Simulation summary

Cs2(NO3)Cl (Pnma) was studied in r²SCAN+rVV10, where its average volume per atom equals 23.5 Å³/atom.

Within r2SCAN, ZrPdPt2 (P4/mmm) is found to have an average volume per atom of 16.2 Å³/atom.